formula & symmetry & theory & bulk modulus K [GPa] \\
\hline
V$_3$NbC$_4$ & Pmm2 & PET-OMat-S (machine-learned potential) & 194 \\
Tl$_2$LaAcSeS$_3$ & Pm & MACE-MPA-0 (machine-learned potential) & 31 \\
Ca2OS & R-3m & GGA-PBEsol & 80 \\
HgNaKTe$_2$ & I-4m2 & GGA-PBEsol & 20 \\
Al$_5$Ti & C2/m & r²SCAN & 103 \\
Ag$_2$V$_3$ & I4/mmm & HSE & 128 \\
ordered InAs$_{0.6}$Sb$_{0.4}$ & R3m & PET-OMAD-S (machine-learned potential) & 46 \\
AlZn$_2$CaSi & I-4m2 & SevenNet-0 (machine-learned potential) & 65 \\
Cu$_2$V & Immm & HSE & 170 \\
CuPt$_5$ & P-62m & EAM (force field) & 249 \\
InAsO$_4$ & I4$_1$/amd & DFT-LDA & 161 \\
BiPtS & P2$_1$3 & r²SCAN & 105 \\
Zn$_2$Cu$_4$La & I4/mmm & PET-OMat-S (machine-learned potential) & 88 \\
TaNi2Si2 & I4/mmm & GGA-PBEsol & 218 \\
InGaAlAs3 & P3m1 & PET-OMat-S (machine-learned potential) & 57 \\
Mg$_2$Be$_2$STe$_3$ & Pmm2 & PET-MAD-S 1.6 (machine-learned potential) & 48 \\
Y$_2$SiSe & P4/mmm & HSE & 76 \\
CdCu$_2$SiTe$_2$S$_2$ & Fmm2 & MACE-MPA-0+D3(BJ) (machine-learned potential) & 63 \\
Sc2SbTe & R-3m & HSE & 69 \\
TiV$_4$C$_4$ & I4/m & GGA-PBEsol & 246 \\
Zr3CN2 & Cm & GGA-PBEsol & 224 \\
Ni$_2$BaSi & R-3m & MACE-MPA-0 (machine-learned potential) & 70 \\
Pd$_5$Mo & Cmmm & EAM (force field) & 160 \\
Sr2GeSiN4 & I-4 & PET-OMAD-S+D3(BJ) (machine-learned potential) & 129 \\
SnCu$_2$BeSeS$_3$ & P1 & GGA-PBEsol & 81 \\
MnTi$_4$Hf & C2/m & GGA-PBEsol & 133 \\
Cu2IrHg & P4/mmm & GGA-PBEsol & 190 \\
ZnCd$_3$S$_3$Se & Pm & GGA-PBEsol & 62 \\
Hg$_5$SSe$_3$Te & Imm2 & Stillinger-Weber (force field) & 51 \\
PbMg$_2$GePAs$_3$ & P1 & HISS & 60 \\
NbTaCN & P31m & PET-OMat-S (machine-learned potential) & 275 \\
HgPb$_3$Se$_2$Te$_2$ & R-3m & GFN1-xTB (tight binding) & 86 \\